Benchmark for scheelite-type LiGdF4

Bulk modulus: experiment: 76 GPa (Birch-Murnaghan fit) | calculated: BEEF-vdW 72.5 GPa; DFT (LDA) 93 GPa; PBE0 80.7 GPa; DFT-r2SCAN 83.7 GPa; optB88-vdW 81 GPa; DFT-HSE06 81.1 GPa; AM05 76.1 GPa; vdW-DF2 76.1 GPa; rev-vdW-DF2 79 GPa; DFT-PBE 74.4 GPa; r2SCAN, Reuss's bound at 300 K 77.1 GPa; revPBE 66.8 GPa; optB86b-vdW 80.4 GPa; DFT-PBEsol 80.6 GPa